First-principles data

Formula & Case & Method & Remark & Sb 3d XPS chemical shift vs. Sb on the Ge site (q = +1) [eV] \\
\hline
Ge & $\mathrm{Sb_{Ge}}$-$\mathrm{Al_{Ge}}$, at the measured lattice, charge 0, atom: Sb with 3 Ge at 2.61 Å and 1 Al at 2.63 Å, part of the defect & PBEsol ΔSCF on r2SCAN geometries & such values missed their lab check, which had only other elements; one k-point can split like atoms by about 0.3 eV & -0.43 \\